Computed values

[r²SCAN+D3(BJ)] SrBiSe2F [P4/nmm]: electron band mass = 0.15 m0
[HSE06+D3(BJ)] YBr3 [R-3], 2D sheet, 3-layer-thick film: electron band mass = 1.13 m0